First-principles data

Within r2SCAN meta-GGA, Mg2SbAs3 in No. 36 (pressure: 2 GPa) is found to have a mean electron effective mass of 0.37 m_e.
CuCd2ScTe4 in I-42m was studied in HSE03, where its mean electron effective mass equals 0.47 m_e.
C4H10F4GeS2 in P21/c (at 1.5 GPa) was studied in r2SCAN+rVV10 (remark: doubtful), where its mean electron effective mass equals 3.28 m_e.
wolframite indium tantalate in No. 13 was studied in GGA-PBEsol, where its mean electron effective mass equals 1.02 m_e.